When an isolated Ge⁰–In⁰ atom pair (b = 0 trajectory on the lowest electronic state found, as a function of relative translational energy) is calculated with scalar-relativistic r2SCAN (remark: not checked against measurements), the distance of closest approach at 1 eV is 1.954 Å, the distance of closest approach at 3 eV is 1.833 Å, the distance of closest approach at 10 eV is 1.622 Å, the distance of closest approach at 30 eV is 1.384 Å, the distance of closest approach at 100 eV is 1.118 Å and the distance of closest approach at 300 eV is 0.889 Å.
We ran DD-r2SCAN on Al_Zn-v_O in monoclinic ZnGaInO4 in P2/m (ordered cations, at the O site with nearest neighbours 3 In + 1 Zn (d_avg = 2.12 Å), spin moment 0 μB in the +3 charge state and 1 μB in the +2 charge state) (remark: one charge is never the lowest (negative U); the pair isn't bound at some charges) and found that its mass-weighted atomic displacement between the relaxed +3 and +2 charge states is 3.67 amu^½ Å and its maximum displacement of any atom between the q = +3 and q = +2 geometries is 0.18 Å.
When the gas-phase ion-pair formation e⁻ + Ir(MeCp)(chd) → Ir(MeCp)⁻ + chd⁺ + e⁻ (chd: 1,3-cyclohexadiene) is calculated with PBE0-D3(BJ)//ωB97X-D3(BJ) (remark: not checked against measurements), the minimum energy thermochemically required for the reaction at 0 K is 11.67 eV.
When the gas-phase dissociation IrClBr2⁺ → IrBr2⁺ + Cl is calculated with ωB97M-V//ωB97X-D3(BJ) (remark: not checked against measurements; a ground state's spin is unsure), the energy of dissociation at 0 K is 2.75 eV.
We ran r2SCAN+rVV10//rev-vdW-DF2 on the reaction BH2F* → BH2* + F* on Mo(110) (remark: the same calculation in rev-vdW-DF2 missed its lab check) and found that its transition-state energy relative to the adsorbed reactant is 0.64 eV and its TS energy vs. gas-phase reactant is -1.66 eV.
We ran PBE0-D3(BJ)//ωB97X-D3(BJ) on the gas-phase dissociative electron attachment e⁻ + ClO2F → ClO2⁻ + F (remark: not checked against measurements) and found that its minimum energy thermochemically required for the reaction at 0 K is 0.12 eV.
We ran LDA on Pca2₁ ZrO2 with 12.5% La on cation sites and 6.25% F on anion sites (unstressed, one Zr28La4O60F4 special quasi-random structure, single-domain, long axis labelled 1, positive 3 along the polarization relative to the fluorite parent phase) (remark: not checked against measurements) and found that its piezoelectric modulus e33 is -1.43 C m⁻², its piezoelectric modulus e31 is -1.01 C m⁻², its piezoelectric modulus e32 is -1.23 C m⁻², its piezoelectric modulus e15 is -0.08 C m⁻² and its piezoelectric modulus e24 is 0.66 C m⁻².
We ran r2SCAN+rVV10 on the band of the Hf-O stretch of OH bonded to Hf (mixed with the motion of the slab's own bonds; torsion of OH bonded to Hf; one mode per cell) at the reacting site before the step O-H* + HfCl4 → O-HfCl3* + HCl on OH-covered monoclinic HfO2(-111) (2.3 terminal OH nm⁻², 2.3 bridging OH nm⁻²) (simulation cell of 1.3 nm²) (remark: not checked against measurements; less sure, as it couples to atoms that were held) and found that its integrated IR absorption intensity per cell, polarised along the surface normal is 1.3 km/mol.
We ran B2GP-PLYP-D3(BJ)//ωB97X-D3(BJ) on dissociative electron ionization of gaseous (LiCl)2 to LiCl⁺, neutral LiCl and 2 electrons (remark: not checked against measurements) and found that its minimum energy thermochemically required for the reaction at 0 K is 11.84 eV.
When interstitial Ru in amorphous ZrO2 (charge +3, Fermi level at the gap centre, ⟨lowest-energy site⟩ averaged over the simulation cells) is calculated with r2SCAN+rVV10 on r2SCAN geometries (remark: not checked against measurements; a learned potential made the glass), the solution energy referenced to bulk Ru is 1.64 eV and the insertion energy relative to an isolated Ru atom is -5.03 eV.
We ran transition-state theory on optB88-vdW//r2SCAN+rVV10 on the reaction [C2H3O2]* + Ru(tmm)(CO)3 → [C2H3O2]Ru(tmm)(CO)2* + CO (Ru(tmm)(CO)3 = tricarbonyl(trimethylenemethane)ruthenium) at a full inhibitor layer of acetic acid (bound by AcOH + OH* → C2H3O2* + H2O; 5.6 per nm²) on Cu2O(100) surface bearing 5.6 bridging OH groups per nm², representing the native oxide of copper (surface cell area 1.43 nm², p = 10 Pa) (remark: not checked against measurements; an unconfirmed saddle; with estimated vibrations) and found that its Arrhenius parameter Ea for the rate constant from the adsorbed state at 250 °C is 1.81 eV, its log10 k_fwd (k_fwd in s⁻¹, adsorbed reactant) at 250 °C is -5.0, its log10 of the rate constant of the reverse reaction in s⁻¹ at 250 °C is 6.6 and its log10 of the fraction of impinging molecules that react at 250 °C is -18.2.
When the reaction CH2CHCCH* → CH2CHCC* + H* on Ru(10-15) is calculated with harmonic transition-state theory on RPBE//rev-vdW-DF2, the log10 k_fwd (s⁻¹) at 200 °C is 12.3, the log10 k_fwd (s⁻¹) at 300 °C is 12.5, the log10 k_fwd (s⁻¹) at 400 °C is 12.6, the log10 of the site-normalized backward rate constant in s⁻¹ at unit coverages, 300 °C is 6.8 and the log10 γ at 300 °C, γ = reaction probability per gas-surface collision is 0.0.
We ran PBEsol on rescaled r2SCAN geometries on an additional H atom in a-Ti35Al15N50 (in one cell, at the most stable site, with nearby atoms Al 1.84, Ti 1.92, Ti 2.06 Å away, without zero-point energy) (remark: not checked against measurements; a learned potential made the glass) and found that its ΔE_sol per atom from H2(g) at the lowest-energy site is -0.71 eV.
When the reaction Si-O + HF → Si-F + H-O of one molecule with one Si-O bond in OSG (SiCOH) with one methyl group per three Si atoms (modeled as Si30C10O55H30) (attack on the Si of an SiO4 unit at one 1.63 Å bond chosen for a low saddle point, leaving O shared by 2 Si with a bridging angle of 127°) is calculated with PBE0-D3(BJ) on r2SCAN+rVV10 geometries (remark: the same calculation in r2SCAN+rVV10 missed its lab check on reaction energies; the glass is a bond-switching model), the ΔrE relative to the infinitely separated molecule and glass, negative if exoergic is -0.44 eV.
We ran LAK on r2SCAN geometries on an In atom (bonded to 5 O; 2.56 Å from the defect) at interstitial H (charge -1; as a hydroxyl; nearest metals Ga at 2.3 Å, In at 2.4 Å, In at 2.6 Å, Zn at 2.7 Å and In at 2.7 Å) in amorphous In-Ga-Zn oxide (In:Ga:Zn = 4:1:1) (remark: such values missed their lab check, which had only other elements; a learned potential made the glass; metals trap two of the electrons, and in HSE06 such forms are almost never as stable as charge +1) and found that its ¹¹⁵In C_Q is -309 MHz.
We ran r²SCAN on a Ga atom (bonded to 4 O; 3.25 Å from the defect) at an O vacancy (charge 0; the missing O was bonded to 1 Ga and 2 Zn; nearest metals Zn at 1.4 Å, Ga at 1.5 Å, Zn at 2.2 Å, Ga at 3.2 Å and Ga at 3.5 Å) in amorphous Ga-Zn-O with Ga:Zn = 1:2 (remark: such values missed their lab check; a learned potential made the glass) and found that its ⁷¹Ga NMR quadrupolar coupling parameter C_Q is 23.1 MHz and its quadrupolar asymmetry is 0.67.